With PBEsol, we obtain for Al3Co3Ta2 (P-4m2) a lattice constant a of 3.727 Å, a lattice constant c of 7.747 Å, a density of 9.565 g/cm³, a mean distance to the nearest neighbour of 2.635 Å and a mean distance from Co to its 12 nearest neighbours of 2.666 Å. Calculations on In substituting for Nb in NbPt2 (Immm) (1 in 9) with r2SCAN yield a lattice constant a of 2.829 Å, a lattice constant b of 3.950 Å, a lattice constant c of 8.558 Å, a mean distance from the doped site to its 12 nearest neighbours of 2.853 Å and a change in volume per atom of 0.762 %. With r2SCAN, we obtain for Rh_Co in CoHf3 (Cmcm) (25% Rh) a lattice constant a of 3.251 Å, a lattice constant b of 10.87 Å, a lattice constant c of 8.791 Å, a mean distance from the doped site to its 6 nearest neighbours of 2.656 Å and a change in volume per atom of 1.566 %. Calculations on In_Ga in GaAu2BaGe (Cmme) (1 in 6) with r2SCAN yield a lattice constant a of 6.565 Å, a lattice constant b of 6.569 Å, a lattice constant c of 10.65 Å, a mean distance from the doped site to its 4 nearest neighbours of 2.775 Å and a change in volume per atom of 1.216 %. Calculations on Al_Ge in La2GeMoO8 (I-4) (1 in 5) with r2SCAN yield a lattice constant a of 5.292 Å, a lattice constant c of 11.71 Å, a mean distance from the doped site to its 4 nearest neighbours of 1.791 Å and a change in volume per atom of 0.087 %. Calculations on H substituting for O (next to 1 Cu) in Ca2CuO3 (Immm) (3.7% H) with r2SCAN yield a lattice constant a of 3.244 Å, a lattice constant b of 3.806 Å, a lattice constant c of 12.09 Å, a mean distance from the doped site to its nearest neighbour of 1.708 Å and a change in volume per atom of 0.410 %. With HSE06, we obtain for BiSrO2Br (P21/m) a lattice constant a of 7.134 Å, a lattice constant b of 4.260 Å and a lattice constant c of 7.918 Å. With r2SCAN, we obtain for I_S (2-fold site) in ordered In0.5Al0.5S (C2/m) (1 in 16) a lattice constant a of 10.70 Å, a lattice constant b of 5.914 Å, a lattice constant c of 6.715 Å, a mean distance from the doped site to its 2 nearest neighbours of 2.652 Å and a change in volume per atom of 3.918 %. With r2SCAN, we obtain for Cu_Rh (site 4 of 4) in Co7Rh4Ru3 (P3m1) (8.33% Cu) a lattice constant a of 2.623 Å, a lattice constant c of 28.97 Å, a mean distance from the doped site to its 12 nearest neighbours of 2.621 Å and a change in volume per atom of -0.444 %. With HSE06, we obtain for Ga_Bi in tetragonal zircon VBiO4 (I41/amd) (1 in 6) a lattice constant a of 7.378 Å, a lattice constant c of 6.327 Å and a change in volume per atom of 0.406 %. Calculations on Sn_C (next to 1 Si and 3 W) in WSi2C3 (P3m1) (16.7% Sn) with r2SCAN yield a lattice constant a of 3.077 Å, a lattice constant c of 9.129 Å, a mean distance from the doped site to its 4 nearest neighbours of 2.858 Å and a change in volume per atom of 11.44 %. With r2SCAN, we obtain for P_Sn in SnZnCu2S4 (I-42m) (1 in 4) a lattice constant a of 5.382 Å, a lattice constant c of 10.74 Å, a mean distance from the doped site to its 4 nearest neighbours of 2.265 Å and a change in volume per atom of -1.851 %.